{"formula": "4H-silicon carbide", "sg": "P6₃mc", "case": "Y substituting for C (YC), 4H polytype, quasi-cubic (k) C site, charge +3, Y relaxed off the site, like an interstitial beside a vacancy, no free-carrier scattering, 1e20 defects/cm³", "xc": "HSE06 (partly with r2SCAN force constants) + T-matrix and Boltzmann transport", "remark": "the same calculation in r2SCAN missed its lab check on dopants that give free carriers; the defect's scattering is probably a little low; from a small supercell, whose images affect the defect strongly", "mean inverse phonon lifetime at 2 THz from defect-induced force-constant changes alone [ns⁻¹]": 0.42, "mean inverse phonon lifetime at 3 THz from defect-induced force-constant changes alone [ns⁻¹]": 2.4, "mean inverse phonon lifetime at 4 THz from defect-induced force-constant changes alone [ns⁻¹]": 9.6, "mean inverse phonon lifetime at 6 THz from defect-induced force-constant changes alone [ns⁻¹]": 160, "mean inverse phonon lifetime at 8 THz from defect-induced force-constant changes alone [ns⁻¹]": 250, "mean inverse phonon lifetime at 12 THz from defect-induced force-constant changes alone [ns⁻¹]": 250}
{"formula": "amorphous InGaZnO₄ with 6.9 OH/nm²", "case": "aniline adsorbed, 1.16 nm² cell, gas at 10 Pa", "xc": "transition-state theory on HSE06-D3(BJ)//r2SCAN+rVV10", "remark": "not checked against measurements; one patch of a glass that a learned potential made; the slab has a lower form", "log10(θ) at adsorption-desorption equilibrium for the intact molecule, 250 °C, reactions ignored": -3.7}
{"formula": "surface reaction CH₂NCCH_ads → CHCNCH_ads + H_ads on CoAl(110), Al/Co termination", "xc": "r2SCAN+rVV10//rev-vdW-DF2", "remark": "the same calculation in rev-vdW-DF2 missed its lab check; the slab's lower magnetic state isn't used", "ETS − EIS, with the adsorbed reactant as initial state [eV]": 0.37, "ETS relative to the gas-phase reactant [eV]": -3.53}
{"formula": "clean molybdenum (110) surface", "case": "reaction MoCl5 → MoCl4* + Cl* at a full inhibitor layer of HCOOH (bound by HCOOH → CHO2* + ½ H2; 7.2 per nm²), less one molecule per cell,, 1.54 nm² cell", "xc": "r2SCAN+rVV10", "remark": "not checked against measurements; a product has no bond to the surface, and might desorb; the inhibitors move aside, over an unknown barrier", "reaction energy from the separated reactants to the adsorbed products [eV]": -2.06}
{"formula": "aqueous conversion of [Ni(NH2O)(H2O)5]⁺ (octahedral, triplet, ligand bound by 1 amine N) to [Ni(NH2O)(H2O)4]⁺ (octahedral, triplet, ligand bound by 1 O on N and 1 amine N)", "case": "balanced by liquid water; ligand, in any protonation state: hydroxylamine", "xc": "r2SCAN-D4/SMD//B3LYP-D4 with no outer waters", "remark": "not checked against measurements", "standard free energy change ΔG° at 25 °C [kJ mol⁻¹]": 5.7}
{"formula": "SiGe (F-43m) with Ga on 0.926% of the Ge sites (2.2×10²⁰ cm⁻³)", "case": "ordered alloy, periodic array of neutral dopants, at the undoped r2SCAN lattice, no spin-orbit coupling", "xc": "TASK on r2SCAN geometries", "remark": "not checked against measurements", "height of the L valley above the bottom of the conduction band in the pure host [eV]": 0.541, "change with doping in the height of the L valley above the conduction band edge [eV]": 0.002}
{"formula": "hydroxylated α-cristobalite SiO₂(101) surface with a single-silanol density of 4.9 OH/nm²", "case": "etch step (*O)Si(OH)3 + H2O(g) + H2O(g) → *OH + H2O(g) + Si(OH)4(g) (H2O breaking the last Si-O back bond, with a second H2O as the proton's relay; once the site has reacted with 2 H2O), 1.63 nm² cell", "xc": "HSE06-D3(BJ)//r2SCAN+rVV10", "remark": "r2SCAN+rVV10 missed its lab check on barriers; a higher saddle may lie on the way; the saddle covers only a later part of the step", "intrinsic activation energy (relative to the adsorbed reactant) [eV]": 2.56, "transition state energy with respect to the separated reactants [eV]": 1.11}
{"formula": "H-transfer step from adsorbed HCHO to the Cu(111) surface, HCHO* → HCO* + H*", "xc": "harmonic transition-state theory on optB88-vdW//rev-vdW-DF2", "remark": "the same calculation in rev-vdW-DF2 missed its lab check on barriers", "log10 k_fwd (s⁻¹) at 200 °C": 6.1, "log10 k_fwd (s⁻¹) at 300 °C": 7.4, "log10 k_fwd (s⁻¹) at 400 °C": 8.3, "log10 kb (s⁻¹ per site, unit coverages) at 300 °C": 8.6, "log10 γ at 300 °C, γ = reaction probability per gas-surface collision": -7.0}